Task: estimate the DD-r²SCANH with spin-orbit coupling result for tetragonal rubidium lithium tungsten oxide (RbLiWO4) (I-4, #82).
Answer: smallest vertical gap relative to the band gap Eg, both from DD-r2SCANH 0.00 eV

Task: estimate the DD-r²SCANH with spin-orbit coupling result for 3R-copper(I) aluminate.
Answer: smallest vertical gap relative to the band gap Eg, both from DD-r2SCANH 0.44 eV